With DFT (r2SCAN), we obtain for Sr5Sn3 in I4/mcm a mean absorption of a small sphere in water from 400 to 700 nm of 17.0 μm² per μm³.
With DFT (PBEsol), we obtain for Sc12Co5Al in Immm (wavelength: 633, thickness: 10) a mean absorption of a small sphere in water from 400 to 700 nm of 15.1 μm² per μm³, a mean absorption of a small sphere in water from 700 to 1350 nm of 4.5 μm² per μm³ and a mean ε2 of the transitions between bands from 800 to 2500 nm of 42.6.
Calculations on NbCo<sub>2</sub>B in Pnma with DFT (r2SCAN) yield a mean absorption of a small sphere in water from 400 to 700 nm of 9.9 μm² per μm³.
Calculations on Ag<sub>3</sub>ZnIn in P2<sub>1</sub>3 (wavelength: 633, thickness: 10) with DFT (PBEsol) yield a mean absorption of a small sphere in water from 400 to 700 nm of 10.6 μm² per μm³, a mean absorption of a small sphere in water from 700 to 1350 nm of 2.8 μm² per μm³ and a mean ε2 of the transitions between bands from 800 to 2500 nm of 73.6.